Task: estimate the r2SCAN meta-GGA result for Ni9Pt (P4/m).
Answer: average volume per atom 11.1 A^3/atom